DFT results

Within r2SCAN+rVV10, Br₆NaPuSc (space group P-31c) is found to have a valence-band effective DOS at 300 K of 4.3e+20 cm⁻³ and a splitting between the top valence band and the next same-spin band of 0.00 eV.
Within r2SCAN, F₆Na₂Pt (space group P4₂/mnm) is found to have a Vzz at the Na nucleus of 0.40 ×10²¹ V/m², an EFG asymmetry parameter η at the Na site of 0.53, a magnitude of the Na quadrupole coupling constant of 1.01 MHz and a highest NQR transition frequency for Na of 0.529 MHz.
AuCa₆Pt (space group Amm2) was studied in r2SCAN, where its shear modulus equals 13.0 GPa, its E-modulus equals 33.7 GPa, its ν equals 0.30, its D_calc equals 4.12 g cm⁻³, its hydrostatic bulk modulus equals 27.1 GPa and its universal elastic anisotropy (AU) equals 0.58.
Within r2SCAN, Si₂Zr₃ (space group P4/mbm) is found to have a bulk modulus B of 138 GPa.